Calculated properties

We ran HSE06 on the vacancy–Ge complex (V_Al–Ge_Al) in alpha-aluminum oxide in R3̄c, rhombohedral (charge 0, spin 1, about C1 symmetry, nucleus: Al with 6 O at 1.82 to 1.99 Å, 1.94 Å from the atom with the most spin) (remark: the ground state is unsure) and found that its ²⁷Al C_Q is 3.37 MHz, its EFG asymmetry parameter η is 0.55, its local spin population from Voronoi analysis is -0.006 electrons, its net s-electron spin within the atom's projector augmented-wave sphere is -0.003 electrons, its local p-channel spin population (PAW-sphere projection) is -0.004 electrons and its N_d↑ − N_d↓ in the atom's PAW sphere is -0.001 electrons.